r2SCAN on r2SCAN+rVV10 geometries gives the reaction Se-Se + H2O → Se-OH + H-Se of one molecule with one Se-Se bond in amorphous As2Se3 network (at one 2.36 Å bond picked as typical, with the attacked Se bonded to 1 Se and 1 As, and the leaving Se to 1 Se and 1 As at an angle of 108° to the bond) (remark: barely checked against measurements; a learned potential made the glass; probably about 0.2 eV too low, to judge by coupled cluster on molecules; the highest of 2 saddles) an energy of the activated complex relative to the free gas and the bare glass of 2.39 eV and an activation energy relative to the molecule's lowest-energy state next to the bond of 2.60 eV.

HSE06-D3(BJ)//r2SCAN+rVV10 predicts that the reaction O-Y(C5H5)2* + O3 → O-Y(C5H5)(C5H5O3)* (oxidant's insertion; following O-H* + YCp3 → O-Y(C5H5)2* + CpH; the grafted Y is bonded to one O and one OH of the surface) on α-cristobalite SiO2(101) with 4.9 single silanols per nm² (1.63 nm² cell) (remark: not checked against measurements; one determinant describes ozone poorly) has an E_TS − E(separated reactants) of -0.07 eV and a reverse reaction barrier of 1.10 eV.

r2SCAN on r2SCAN+rVV10 geometries gives the reaction Te-O + H2O → Te-OH + H-O of one molecule with one Te-O bond in amorphous TeO2 (at one 2.13 Å bond picked for a low transition state, with the attacked Te bonded to 4 O, and the leaving O to 2 Te at an angle of 112° to the bond) (remark: barely checked against measurements; a learned potential made the glass; probably about 0.2 eV too low, to judge by coupled cluster on molecules; a higher saddle may lie on the way) an energy of the activated complex relative to the free gas and the bare glass of 0.29 eV.

r2SCAN on r2SCAN+rVV10 geometries predicts that the reaction Si-O + H2S → Si-SH + H-O of one molecule with one Si-O bond in hydrogen-free a-SiOC containing 9 at.% carbon (Si42C10O64 cell) (lowest found in a search over such bonds) (remark: barely checked against measurements; the glass is a bond-switching model; probably about 0.2 eV too low, to judge by coupled cluster on molecules) has an energy of the activated complex relative to the free gas and the bare glass of 0.78 eV.

r2SCAN on r2SCAN+rVV10 geometries predicts that the reaction S-S + CH3OH → S-OCH3 + H-S of one molecule with one S-S bond in amorphous GeS2 network (at one 2.05 Å bond picked as typical, with the attacked S bonded to 1 S and 1 Ge, and the leaving S to 1 S and 1 Ge at an angle of 93° to the bond) (remark: barely checked against measurements; a learned potential made the glass; probably about 0.2 eV too low, to judge by coupled cluster on molecules; the highest of 2 saddles) has an energy of the activated complex relative to the free gas and the bare glass of 2.52 eV and an activation energy relative to the molecule's lowest-energy state next to the bond of 2.49 eV.

rev-vdW-DF2 on r2SCAN+rVV10 geometries predicts that the reaction Si-CH3 + CH3OH → Si-OCH3 + CH4 of one molecule with one Si-CH3 bond in hydrogenated amorphous silicon carbide (SiC:H) with 42% H (modelled as Si40C44H60) (lowest found in a search over such bonds) (remark: barely checked against measurements; the glass is a bond-switching model; probably about 0.2 eV too low, to judge by coupled cluster on molecules) has an energy of the activated complex relative to the free gas and the bare glass of 1.61 eV.

r2SCAN on r2SCAN+rVV10 geometries predicts that the reaction Zn-O + H2O → Zn-OH + H-O of one molecule with one Zn-O bond in amorphous ZnSnO3 network (at one 2.06 Å bond picked as typical, with the attacked Zn bonded to 4 O, and the leaving O to 3 Zn and 1 Sn at angles of 86°, 109° and 118° to the bond) (remark: barely checked against measurements; a learned potential made the glass; other bonds change too; probably about 0.2 eV too low, to judge by coupled cluster on molecules; the search is unsure in glasses with a metal) has an energy of the activated complex relative to the free gas and the bare glass of 1.22 eV.